Simulation summary

[PET-OMat-S (machine-learned potential)] CdMnTe₂ [P3̄m1]: G_VRH = 10.30 GPa, VRH Young's modulus = 28.80 GPa, elastic tensor component C11 = 64.91 GPa, elastic tensor component C12 = 38.39 GPa, elastic tensor component C13 = 37.82 GPa, elastic tensor component C33 = 69.12 GPa
[PET-OMAD-S (machine-learned potential)] diamond-cubic Ge [Fd-3m]: G_VRH = 39.44 GPa, VRH Young's modulus = 97.97 GPa, elastic tensor component C11 = 101.6 GPa, elastic tensor component C12 = 44.11 GPa, elastic tensor component C44 = 48.73 GPa, Voigt-Reuss-Hill Poisson ratio ν_VRH = 0.242; vs measured: shear modulus 52 GPa (300 K, sqrt(C44(C11-C12)/2) from single-crystal constants), Young's modulus 132 GPa, C11 129 GPa (single crystal, 300 K), C12 47.9 GPa (single crystal, 293 K, ultrasonic), C44 67.1 GPa (single crystal, 298 K), Poisson's ratio 0.278 (diamond cubic, 125 to 375 K)
[MACE-MPA-0 (machine-learned potential)] Ru₃Ni [Cmc2₁]: G_VRH = 146.6 GPa, VRH Young's modulus = 378.7 GPa
[SevenNet-l3i5 (machine-learned potential)] MnZnOTe [P3m1]: G_VRH = 14.09 GPa, VRH Young's modulus = 38.55 GPa, elastic tensor component C11 = 72.53 GPa, elastic tensor component C12 = 43.33 GPa, elastic tensor component C13 = 33.36 GPa, elastic tensor component C33 = 73.29 GPa
[SevenNet-l3i5 (machine-learned potential)] BaSrTiSnO₆ [I4̄]: G_VRH = 80.68 GPa, VRH Young's modulus = 205.4 GPa, frequency of the highest optical mode at Γ in the computed cell = 756.9 cm⁻¹, Voigt-Reuss-Hill Poisson ratio ν_VRH = 0.273, vL (polycrystal) = 6.561 km/s, vt (polycrystal) = 3.665 km/s
[DFT (r2SCAN)] InAl2GaO6 [R3]: G_VRH = 116.1 GPa, VRH Young's modulus = 295.9 GPa, elastic tensor component C11 = 420.9 GPa, elastic tensor component C12 = 172.1 GPa, elastic tensor component C13 = 112.4 GPa, elastic tensor component C33 = 347.6 GPa
[MACE-MPA-0 (machine-learned potential)] RuCuAl₄ [I422]: G_VRH = 50.02 GPa, VRH Young's modulus = 129.8 GPa, elastic tensor component C11 = 157.5 GPa, elastic tensor component C12 = 125.7 GPa, elastic tensor component C13 = 51.08 GPa, elastic tensor component C33 = 191.9 GPa
[PBEsol+D3] ordered In₀.₂₅Ga₀.₇₅Sb [Amm2] (remark: doubtful): G_VRH = 25.47 GPa, VRH Young's modulus = 65.68 GPa, Voigt-Reuss-Hill Poisson ratio ν_VRH = 0.289, empirical Vickers hardness estimate = 3.847 GPa
[MACE-MPA-0 (machine-learned potential)] ordered EuSe₀.₂₅S₀.₇₅ [Pm3̄m]: G_VRH = 34.46 GPa, VRH Young's modulus = 83.82 GPa, frequency of the highest optical mode at Γ in the computed cell = 197.9 cm⁻¹, ΔH_mix relative to EuS (Fm3̄m) and EuSe (Fm3̄m) = 20.37 meV per atom, Voigt-Reuss-Hill Poisson ratio ν_VRH = 0.216, vL (polycrystal) = 3.907 km/s
[PET-OMAD-S (machine-learned potential)] TiWC [P3m1]: G_VRH = 103.5 GPa, VRH Young's modulus = 269.9 GPa, elastic tensor component C11 = 428.8 GPa, elastic tensor component C12 = 125.7 GPa, elastic tensor component C13 = 134.7 GPa, elastic tensor component C33 = 410.1 GPa
[MACE-MPA-0 (machine-learned potential)] ordered Li₂Si₀.₅Ge₀.₅O₃ [Cm]: G_VRH = 46.55 GPa, VRH Young's modulus = 115.7 GPa, frequency of the highest optical mode at Γ in the computed cell = 961.6 cm⁻¹, ΔH_mix relative to Li₂GeO₃ (Cmc21) and Li₂SiO₃ (Cmc21) = 1.032 meV per atom, Voigt-Reuss-Hill Poisson ratio ν_VRH = 0.243, vL (polycrystal) = 6.865 km/s
[PET-OMAD-S (machine-learned potential)] In6P4SbAs [C222]: G_VRH = 26.17 GPa, VRH Young's modulus = 68.15 GPa, frequency of the highest optical mode at Γ in the computed cell = 315.8 cm⁻¹, ΔH_mix relative to In₃P₂As (I4̄m2) and In₃P₂Sb (I4̄m2) = 2.643 meV per atom, Voigt-Reuss-Hill Poisson ratio ν_VRH = 0.302, empirical Vickers hardness estimate = 3.951 GPa
[EAM (force field)] FeCo₄Pd [Cm]: G_VRH = 52.75 GPa, VRH Young's modulus = 143.4 GPa, frequency of the highest optical mode at Γ in the computed cell = 297.2 cm⁻¹, ΔH_mix relative to FeCo₅ (Cm) and FePd₅ (Cm) = 28.87 meV per atom, Voigt-Reuss-Hill Poisson ratio ν_VRH = 0.359, vL (polycrystal) = 5.085 km/s
[PET-OMAD-S (machine-learned potential)] Au6Ag [C2/m]: G_VRH = 23.67 GPa, VRH Young's modulus = 67.48 GPa
[PET-MAD-S 1.6+D3(BJ) (machine-learned potential)] In₂Ga₃AlAs₅P [P1]: G_VRH = 36.34 GPa, VRH Young's modulus = 91.94 GPa, frequency of the highest optical mode at Γ in the computed cell = 385.6 cm⁻¹, ΔH_mix relative to In₂Ga₃AlAs₆ (C2) and In₂Ga₃AlP₆ (C2) = 2.500 meV per atom, Voigt-Reuss-Hill Poisson ratio ν_VRH = 0.265, empirical Vickers hardness estimate = 5.487 GPa
[PET-MAD-S 1.6 (machine-learned potential)] ordered MgSn₀.₂₅Ge₀.₂₅Si₀.₅N₂ [P1]: G_VRH = 91.80 GPa, VRH Young's modulus = 230.3 GPa, frequency of the highest optical mode at Γ in the computed cell = 858.6 cm⁻¹, ΔH_mix relative to Mg₂GeSiN₄ (Pc) and Mg₂SnSiN₄ (Pc) = 1.642 meV per atom